Simulation summary

bare monoclinic-phase HfO<sub>2</sub> (-111) substrate, surface Hf atom (bonded to 6 O, and to S of the adsorbate; 1.4 Å below the adsorbate-free surface's top heavy atom) beside intact adsorbed thiophene, coverage 0.76 per nm²
functional: r2SCAN+rVV10
smallest bonded Hf–O distance: 2.05 Å
largest bond length d(Hf–O): 2.15 Å
substrate–adsorbate bond distance d(Hf–S): 3.07 Å

clean (100) surface of MgO, Zr atom (bonded to 4 N, and to O of the surface) of intact adsorbed Zr(NMe2)4, coverage 0.71 per nm²
functional: PBEsol ΔSCF on r2SCAN+rVV10 geometries
remark: its lab check passed, but had no case like this; its calibration, in a metal, may not carry over; less sure for a transition metal in a compound
BE(Zr 3d5/2) relative to E<sub>vac</sub> of the surface prior to adsorption (single-line experimental calibration): 184.78 eV

θ-alumina (C2/m, monoclinic), nearest-neighbor Mg<sub>Al</sub>–Si<sub>Al</sub> pair, charge +1, spin 1/2, on the Al site with 4 O at a mean 1.77 Å and the Al site with 6 O at a mean 1.93 Å, about C1 symmetry, nucleus: Al with 4 O at 1.73 to 1.83 Å, 1.83 Å from the atom with the most spin
functional: HSE
remark: HSE06, which gave the structure, may spread the hole too far; the isotropic part lacks core polarization
a<sub>iso</sub>(²⁷Al): -22.8 MHz
²⁷Al dipolar hyperfine coupling b (A<sub>∥</sub> = a<sub>iso</sub> + 2b): 1.25 MHz

cubic scandium oxide (Ia-3, cubic), Bi<sub>Sc</sub> center, on the 8a site with 6 O neighbours at a mean 2.12 Å, with the pure elements as reservoirs
functional: r2SCAN with HSE06 band edges
remark: not checked against measurements
midgap formation energy: 7.49 eV
stable charge state q at midgap E<sub>F</sub>: 0.00 e

Zn<sub>2</sub>SnO<sub>4</sub> (P<sub>4122</sub>) with 6.25% of the Zn sites occupied by W (1.5×10²¹ cm⁻³), periodic array of neutral dopants, site beside 6 O, at the undoped r2SCAN lattice, site symmetry 2, no spin-orbit coupling
functional: r²SCAN
remark: the same calculation in HSE06 missed its lab check
calculated E<sub>g</sub>(charged) − E<sub>g</sub>(neutral) for the undoped host with as many extra electrons in jellium: -0.021 eV
blue shift of the absorption edge of the undoped host at the same electron concentration in jellium: 1.362 eV
m*<sub>opt</sub> (undoped host + jellium, same electron concentration): 0.469 m_0
Drude plasma frequency of the pristine host with the same electron concentration and a uniform compensating background: 2.13 eV

interstitial Nb solute atom in hydrogen-containing amorphous silicon nitride (SiN:H, 20% H), charge 0, mean over cells' lowest sites
functional: PBEsol on r2SCAN geometries
remark: not checked against measurements; the glass is a bond-switching model
solution energy with bulk niobium as the reference state: 1.36 eV
solution energy relative to a free Nb atom: -6.35 eV

isolated In adatom on Mo(110) with a 0.5 ML (2×1) overlayer of O occupying threefold hollow sites, unreacted with the surface
functional: RPBE
remark: the same calculation in r2SCAN+rVV10 missed its lab check
−E<sub>ads</sub>, relative to the free atom (positive for stable adsorption): 2.04 eV

monoclinic zirconia (P2<sub>1</sub>/c, monoclinic), Ir<sub>Zr</sub> center, charge +1, spin 1, about C1 symmetry, nucleus: O with 1 Ir at 1.98 Å and 2 Zr at 2.20 to 2.22 Å, 1.98 Å from the atom with the most spin
functional: r2SCAN on HSE06 geometries
remark: the ground state is unsure
¹⁷O quadrupolar coupling constant C<sub>Q</sub>: -6.29 MHz
Voronoi spin population of the atom: 0.117 electrons

SiI<sub>2</sub>OH* → SiIOH* + I* on the Si-terminated (10-11) surface of hexagonal MoSi<sub>2</sub>
functional: RPBE//rev-vdW-DF2
remark: the barrier may be too low, as DFT didn't follow the whole path
activation barrier relative to the adsorbed reactant: 0.13 eV

amorphous Ga-Zn oxide (Ga:Zn = 1:1), Zn atom (with a share of the trapped electrons; neighbours O at 1.93, 2.08 and 2.11 Å; nearest metal Ga at 2.39 Å; 1.62 Å from the defect) at an O vacancy with one H 2.4 Å away (charge -1; as H on metal; the missing O was bonded to 1 Ga and 2 Zn; the metals nearest to the vacant site are Ga at 1.4 Å, Zn at 1.6 Å, Zn at 1.7 Å, Ga at 3.3 Å and Ga at 3.4 Å)
functional: LAK ΔSCF on r2SCAN geometries
remark: not checked against measurements; a learned potential made the glass; metals trap two of the electrons; without the cell's charged background, about 0.2 eV higher per unit of positive charge
Zn 2p binding energy relative to the average for zinc in the defect-free film: 0.34 eV

clean Ir(111), band of the antisymmetric C-H stretch of CH2 bonded to C and Ir (one mode per cell) at the reacting site after the step ZnEt2 → ZnEt* + Et*, 1.0 nm² cell
functional: r2SCAN+rVV10
remark: noisy force constants; the product may have lower forms
Cartesian IFC between the bonded atoms in the bond direction: 29.4 eV/Å²

non-crystalline In–Ga–Zn oxide with [In]:[Ga]:[Zn] = 5:1:3, Ga atom (bonded to 4 O; 3.16 Å from the defect) at an O vacancy (charge 0; the missing O was bonded to 2 In, 1 Ga and 1 Zn; nearest metals In at 1.7 Å, In at 1.9 Å, Zn at 2.6 Å, Ga at 3.2 Å and Ga at 3.3 Å)
functional: LAK on r2SCAN geometries
remark: such values missed their lab check; a learned potential made the glass
C_Q(⁷¹Ga): 14.9 MHz

germanium (Ge), Pd<sub>Ge</sub> center, net spin 1 μB at charge -1 and 0 μB at charge -2
functional: HISS
remark: the spin is unsure; the carrier changes its orbital on the way; from an extrapolated curve; such barriers missed their lab check, and real ones can be far lower
classical barrier to hole trapping by the defect in charge state -2, from configuration-coordinate curves: 0.61 eV

PbZrO3 (Pbam), Li on Pb's site, on the 4g site with 4 O neighbours at a mean 2.50 Å
functional: HSE
remark: the host's gap is unsure; not checked against measurements
trap level E<sub>t</sub> − E<sub>v</sub> (-/3+): 0.52 eV
trap depth E<sub>c</sub> − E<sub>t</sub> (-/3+): 3.41 eV

reaction Ru(tmm)(CO)3* + O* → Ru(CH2C(CH)CH2)(CO)3* + OH* on Ru(10-15) precovered with 8.9 O per nm², 1.69 nm² cell, tmm: trimethylenemethane
functional: RPBE//rev-vdW-DF2
remark: the layer has a lower arrangement that the search missed; the barrier may be far too high, as the path may not begin at the reactant's lowest pose; the layer rearranges into a higher form than its reference, and a lower one may exist; the search may have missed a lower arrangement of the layer; the clean surface's cell may differ in width; the clean surface's value is doubtful
coverage-induced shift of the transition-state energy from its clean-surface value, both relative to the gas phase: 3.07 eV

cadmoselite (cadmium selenide), Pb<sub>Cd</sub> center
functional: DD-RSH-CAM
distance between Pb and its nearest neighbor Se in the +2 charge state: 2.64 Å
off-center displacement of Pb (charge state +2): 0.02 Å
distance between Pb and its nearest neighbor Se in the +1 charge state: 2.75 Å
off-center displacement of Pb (charge state +1): 0.03 Å